Calculated properties

At the r²SCAN level, Li2NpN2 (P-3m1) shows a mean Bader charge (Li) of 0.85 e, a mean Bader charge (Np) of 2.02 e and a mean Bader charge (N) of -1.87 e.
At the r2SCAN+SOC level, Ta2MnFeIr2Zn2 (P-4m2, tetragonal) shows a magnetic anisotropy constant of -4.37 MJ/m³, a magnetic anisotropy energy of -1.6 meV per magnetic atom and a spin magnetisation of 0.15 T.
According to r²SCAN, Y2Pt6Ge (P-3m1, trigonal) has a volume of 18 Å³ per atom.
According to r2SCAN+U, Li4LaCu3F12 (Im-3, cubic) has an electrons per atom (filled shells, La 5d) of 0.9, a band centre from the Fermi level (filled shells, La 5d) of -6.49 eV, an electrons per atom (filled shells, La 4f) of 0.2, a band centre from the Fermi level (filled shells, La 4f) of -5.67 eV, an electrons per atom (filled shells, Cu 3d) of 9.6 and a band centre from the Fermi level (filled shells, Cu 3d) of -4.09 eV.